Simulation summary

amorphous SiO2 with 4.1 OH per nm², reaction Ru(tmm)(CO)3 → Ru(tmm)(CO)2* + CO (Ru(tmm)(CO)3 = tricarbonyl(trimethylenemethane)ruthenium) at a full inhibitor layer of butyltrihydroxysilane (bound by Si(nBu)(OH)3 + H* → SiC4H11O2* + H2O; 2.8 per nm²), less one molecule per cell,, 1.45 nm² cell, gas at 10 Pa | transition-state theory on r2SCAN+rVV10 (remark: not checked against measurements; one patch of a glass that a learned potential made; the slab has a lower form; with estimated vibrations) | log10 of the net rate per site in s⁻¹ at 150 °C, for this reaction in the absence of competing ones: -15.6 | log10 of the net rate per site in s⁻¹ at 250 °C, for this reaction in the absence of competing ones: -13.0 | log10 of the net rate per site in s⁻¹ at 350 °C, for this reaction in the absence of competing ones: -11.1
β-phase Si3N4(0001) with 6.0 NH2 and 6.0 NH per square nanometre and CH2F2 adsorbed on it, molecular adsorption, coverage 0.67 nm⁻² | ωB97M-V//r2SCAN+rVV10 (remark: not checked against measurements) | binding energy to the surface (negative if bound): -0.40 eV
gaseous Cr(iPr-amd)3, iPr-amd: N,N'-diisopropylacetamidinato | ωB97M-V//PBE0-D3(BJ) | spin multiplicity of the ground state: 4
Co native oxide surface model: wurtzite CoO(0001), 5.7 OH/nm², all bridging, reaction OH* + aniline → NHPh* + H2O, 10 Pa gas pressure, 1.40 nm² cell | transition-state theory on r2SCAN+rVV10 (remark: this method missed its lab check on sticking probabilities; includes a rearrangement of the surface) | log10 of the net rate per site in s⁻¹ at 150 °C, for this reaction in the absence of competing ones: -0.6 | log10 of the net rate per site in s⁻¹ at 250 °C, for this reaction in the absence of competing ones: 2.1 | log10 of the net rate per site in s⁻¹ at 350 °C, for this reaction in the absence of competing ones: 2.3 | log10 of the net rate per site in s⁻¹ at 450 °C, for this reaction in the absence of competing ones: 2.4